CuGaAl [P4/nmm], (100) surface, d_slab = 10.2 Å by r²SCAN+D3(BJ) (remark: doubtful) → workfunction 4.6 eV
Pd2Ni [Immm], (110) surface, d_slab = 10.8 Å by r²SCAN+rVV10 → workfunction 4.9 eV
NbPtS2Se2 [Pm], isolated sheet, 1-layer-thick film by rVV10 (remark: doubtful) → workfunction 5.3 eV
TiCoAl2 [R3m], (11-20) surface, d_slab = 5.7 Å by GGA-PBEsol → workfunction 3.9 eV
ZrVTe4, sheet by GAM → workfunction 4.9 eV
Ta8Pt [Fmmm], (001) surface, d_slab = 6.8 Å by HSE → workfunction 4.8 eV
ordered In0.5Ga0.5Se0.5Te0.5, Bi_Se center in a sheet, substitution level 1/9 by GGA-PBEsol (remark: doubtful) → workfunction 5.4 eV
HfZrMoZn [P4mm], (110) surface, d_slab = 11.9 Å by r²SCAN → workfunction 4.3 eV
CaCoMnGe2 [I-4m2], (100) surface, 7.9 Å film by r²SCAN (remark: doubtful) → workfunction 3.9 eV
CaNi2P4 [Fddd], (010) surface, d_slab = 6.9 Å by GGA-PBEsol → workfunction 4.0 eV
Mo2Sb3 [C2/m], (100) surface, 17.8 Å film by DFT-LDA → workfunction 5.1 eV
Ti2NbAl5 [I4/mmm], (100) surface, 7.8 Å film by HSE → workfunction 4.3 eV
silver(I) selenide (Ag2Se) [Pnma], (010) surface, d_slab = 7.2 Å by PBEsol+D3(BJ) → workfunction 4.8 eV
SrTl3, thin (111)-oriented layer, with a thickness of about 8 Å by HSEsol → workfunction 3.3 eV
GeTe, neutral Ge vacancy in a sheet, 36-atom cell by HSE (remark: doubtful) → workfunction 5.1 eV
Rh4Al [I4/m], (110) surface, 12.6 Å film by HISS → workfunction 4.6 eV